Simulation summary

- Ti3GeO8 (space group Immm, no. 71): DFT (PBE) E_f -2.66 eV/atom
- WMoSe2Te2 (space group Pmn21), sheet, 1 layer: DFT (PBE) (remark: doubtful: it includes the strain energy of another functional's geometry) E_f -0.28 eV/atom